Computed values

Within MACE-MPA-0 (machine-learned potential), the (110) surface of L10 IrV (P4/mmm) (9.6 Å film) is found to have an E_surf of 2.90 J/m^2.
Within DFT-LDA, a (110)-oriented surface of zinc-blende cadmium(II) telluride (7.0 Å film) is found to have an E_surf of 0.36 J/m^2.
Within GGA-PBEsol, a (11-20)-oriented surface of yttrium monoaluminate (R-3c) (10.6 Å film) (remark: doubtful: it includes the strain energy of another functional's geometry) is found to have an E_surf of 1.62 J/m^2.
Within GGA-PBE, a (010)-oriented surface of ordered Sb2Se0.5Te2.5 (C2/m) (4.2 Å film) is found to have an E_surf of 0.14 J/m^2.
Within RPBE, the (001) surface of bcc Fe (Im-3m) (14.2 Å film) (remark: doubtful: it includes the strain energy of another functional's geometry) is found to have an E_surf of 2.37 J/m^2. When Fe (δ, Im-3m) is measured, the mean surface energy is 2.08 J/m² (solid at melting point).
Within MACE-MPA-0 (machine-learned potential), a (11-20)-oriented surface of CuPt-type In0.5Ga0.5P (4.0 Å film) is found to have an E_surf of 0.51 J/m^2.
A (110)-oriented surface of Al-Cu compound AlCu (P4/mmm) (18.0 Å film) was studied in GGA-PBEsol, where its E_surf equals 1.21 J/m^2.
The (001) surface of HfZrN2 (I41/amd) (9.0 Å film) was studied in PET-OMAD-S (machine-learned potential), where its E_surf equals 1.43 J/m^2.
Within DFT-LDA, the (10-10) surface of LiAuSn2 (P-3m1) (11.2 Å film) is found to have an E_surf of 0.79 J/m^2.
A (11-20)-oriented surface of LaAuGe (lanthanum gold germanide) (P63mc) (6.7 Å film) was studied in GGA-PBEsol, where its E_surf equals 1.29 J/m^2.
A (11-20)-oriented surface of Na3Ag2Cl5 (sodium silver chloride) (R-3m) (4.0 Å film) was studied in PET-MAD-S 1.6 (machine-learned potential), where its E_surf equals 0.25 J/m^2.
Within GGA-PBEsol, a (110)-oriented surface of osbornite (titanium mononitride) (7.4 Å film) is found to have an E_surf of 3.06 J/m^2.